Computed values

NaCaLuH6 [P-6]
functional: RS-DDH
calculated widest band gap in the vicinity of the Fermi level: 4.881 eV
calculated energy of the lowest unoccupied state relative to the highest occupied state: 4.881 eV